Simulation summary

formula	system	functional	remark	result
amorphous SiO<sub>2</sub> surface with an OH density of 4.1 nm⁻²	reaction O-[C3H9Si]* + Hf(NEtMe)4 → O-Hf(NEtMe)3* + [C3H9Si]NEtMe (Hf(NEtMe)4 = tetrakis(ethylmethylamido)hafnium) at a full inhibitor layer of (dimethylamino)trimethylsilane (bound by SiMe3(NMe2) + H* → SiC3H9* + C2H7N; 2.8 per nm²), 1.45 nm² cell	optB88-vdW//r²SCAN+rVV10	not checked against measurements; a higher saddle may lie on the way; from a constrained structure, not a true saddle; one patch of a glass that a learned potential made; the slab has a lower form	transition-state energy (relative to the separated reactants) 1.60 eV; activation barrier (from the adsorbed state) 2.67 eV
clean Ru(0001)	reaction HfCp2Cl2 → Hf(C5H5)2Cl* + Cl* (HfCp2Cl2 = dichlorobis(cyclopentadienyl)hafnium), 1.01 nm² cell	optB88-vdW//r²SCAN+rVV10	r2SCAN+rVV10 missed its lab check on barriers; a higher saddle may lie on the way; other bonds change too	transition-state energy (relative to the separated reactants) -1.53 eV; largest barrier from a minimum on the path itself 0.04 eV